(101) face of α-cristobalite (SiO2) bearing 4.9 single silanols (≡Si–OH) per square nanometre, reaction O-SiCl3* + N2H4 → O-SiCl2(NHNH2)* + HCl (co-reactant's ligand exchange; following O-H* + SiCl4 → O-SiCl3* + HCl; the grafted Si is bonded to one O of the surface), in-plane supercell area of 1.63 nm² by transition-state theory on HSE06-D3(BJ)//r²SCAN+rVV10 with a CCSD(T) cluster correction (remark: r2SCAN+rVV10 missed its lab check on barriers; a lower path may exist; the products lie above the transition state) → log10 of the reaction rate per free site (s⁻¹) from the gas phase at 1 Torr and 200 °C 2.3, log10 of the reaction rate per free site (s⁻¹) from the gas phase at 1 Torr and 300 °C 2.0, log10 of the reaction rate per free site (s⁻¹) from the gas phase at 1 Torr and 400 °C 1.9, log10 k for the surface reaction of the adsorbed reactant (k in s⁻¹, 100 °C) 2.1, log10 k for the surface reaction of the adsorbed reactant (k in s⁻¹, 200 °C) 4.2, log10 k for the surface reaction of the adsorbed reactant (k in s⁻¹, 300 °C) 5.6
ferroelectric orthorhombic HfO2, Sc–vacancy complex (Sc_Hf–V_O), charge +2, spin 1/2, on the O site with 3 Hf at a mean 2.10 Å, about C1 symmetry, nucleus: O with 3 Hf at 2.03 to 2.26 Å, 2.54 Å from the atom with the most spin by DD-PBE0 on HSE06 geometries (remark: the electron may be partly the host's own; the sign means little, as η is near 1) → ¹⁷O quadrupolar coupling constant CQ 2.23 MHz